DFT results

1. clean Si(111)-2×2 adatom surface, reaction Si3H8(g) → Si3H7* + H* (dissociative adsorption; Si3H7 goes to the Si rest atom and H to the Si adatom) at an adatom and the nearest rest atom (bare Si and bare Si), slab model with a 1.54 nm² lateral cell: r²SCAN+rVV10 (remark: this method missed its lab check on barriers; a lower path may exist) activation energy with respect to the adsorbed reactant 0.64 eV, transition state energy with respect to the isolated reactants 0.17 eV, reverse barrier 2.39 eV, ΔE‡_overall, largest rise from any state to a subsequent one 0.64 eV
2. the first transition state in the aqueous cleavage of the Sn-O bond of Sn(OH)3-OSn(OH)3 (a cluster model of SnO2) by H3PO4, 3 further explicit waters, etchant at 1 mol/L, a path on which the metal first binds the new group; at this point: Sn-O forms and H transfer: ωB97M-V/SMD//B3LYP-D4 (remark: the vibrations don't confirm a saddle) Wiberg bond index of the Sn–O bond to the leaving group 0.48
3. Ti-doped ZnO (P63mc, 1.39% of Zn sites substituted, 5.9×10²⁰ cm⁻³), periodically repeated neutral dopants, lattice constants fixed at the undoped r2SCAN values, no SOC: LAK on r²SCAN geometries (remark: the same calculation in HSE06 missed its lab check) calculated host band gap change from the same number of free electrons alone (jellium countercharge, no dopant atoms) -0.009 eV, upward shift of the absorption onset energy (pristine host, same electron density, uniform neutralising background) 1.314 eV, m*_opt (undoped host + jellium, same electron concentration) 0.469 m0, unscreened plasma energy E_p of the undoped host with an equal conduction-electron density on a uniform positive background 1.86 eV
4. Ga monomer on bare AlN(10-10): rev-vdW-DF2 (remark: the same calculation in r2SCAN+rVV10 missed its lab check on barriers) E_d (hopping, easiest direction) 0.153 eV